Tl2CdSiSe4 in I-42m | r2SCAN+rVV10 | magnetic moment per atom: 0.00 μB/atom
BaCuScTe3 in Cmcm | HSE06 hybrid DFT | magnetic moment per atom: 0.00 μB/atom
monoclinic ordered InI₀.₇₅Cl₀.₂₅ in Pm | r2SCAN+rVV10 | magnetic moment per atom: 0.00 μB/atom
orthorhombic Ac1 O2 Pr1 Te1 in Cmcm | r2SCAN meta-GGA (remark: 4f moments left out) | magnetic moment per atom: 0.00 μB/atom
monoclinic Cl2 F2 K1 Sb1 in P2₁/m | r2SCAN meta-GGA | magnetic moment per atom: 0.00 μB/atom
hexagonal Fe1 Mo1 P2 in P6₃/mmc | r2SCAN meta-GGA | magnetic moment per atom: 0.00 μB/atom
KBa2Nb3O10 in Cmcm | r2SCAN meta-GGA | magnetic moment per atom: 0.00 μB/atom
orthorhombic Ca2 Hg1 N1 in Cmcm | r2SCAN+rVV10 | magnetic moment per atom: 0.00 μB/atom